Computed values

In experiments on unstrained ZnS (zincblende, F-43m), the band gap is 3.68 eV (300 K).
Q: What does GW (G₀W₀@PBE) give for zincblende zinc sulfide (F-43m) (under +6.75% shear between [001] and [110])?
A: The calculated lowest direct band-gap energy E_dir is 3.122 eV.